Calculated properties

## Sc3GeN2 [P63/mmc, no. 194], C at the N position (CN), 1 in every 12 substituted
r2SCAN results
lattice parameter a: 3.231 Å
c lattice constant: 18.76 Å
⟨d⟩ from the doped site to its 6 NNs: 2.259 Å
relative change in volume per atom: 1.052 %

## LaCN2F, (110) film, ~13 Å thick, indexed on the ordered crystal's axes, outermost F replaced by Cl
PBEsol results
electron affinity: 3.4 eV

## FeAuZn (100) surface [P4/nmm, no. 129], 11.8-Å-thick slab
PBEsol results
electron work function: 4.4 eV

## SbAs2Se6 [C2/c, no. 15]
r2SCAN results
remark: doubtful: it includes the strain energy of another functional's geometry
formation energy per atom: 0.0 eV per atom

## NbRu3Ni2Al4 [Amm2]
PBEsol results
bulk modulus B: 207 GPa

## KNaTeBr6 [P312, no. 149], neutral interstitial K (K_i), 27 atoms per supercell
TASK results
total spin moment per cell: 1 Bohr magnetons
highest spin moment of any atom: 0.135 Bohr magnetons

## ordered Hf2.5Zr0.5ZnP [Cm, no. 8]
GAM results
remark: doubtful: it relaxed to a cell whose proportions differ from the given one's by over 8%
D(E) averaged from about 0.4 eV below to about 0.4 eV above E_F: 0.645 states/eV per atom
Zr3ZnP–Hf3ZnP mixing energy (Cmcm endmembers as reference): 2.344 meV/atom

## Lu2Sc2Cu4O4Se3S [I4mm]
HSE06 results
theoretical bandgap energy: 2.4 eV